Calculated properties

Crystal; Space group; Functional; Calculated bandgap energy [eV]; observed
rhombohedral sodium niobate; R3c, #161; QSGW; 5.77; NaNbO3 (orthorhombic perovskite, Pbcm): band gap 3.45 eV
hexagonal CaY3Si8; P6/mmm, #191; DFT-PBEsol; 0.00; -
LuS2; P4/nmm; vdW-DF3-opt2; 0.00; -
TiTa3; R3m; DFT-PBEsol; 0.00; -
triclinic ZrMo6S8; P1, #1; DFT-r2SCAN; 0.48; -
rhombohedral Y3Zn2Al2Ge4As; R3m, #160; DFT-r2SCAN; 0.00; -
cubic ReIrBe2; Fm-3m, #225; DFT-r2SCAN; 0.00; -
rhombohedral NaCaI3; R-3, #148; G0W0 with spin-orbit coupling; 5.91; -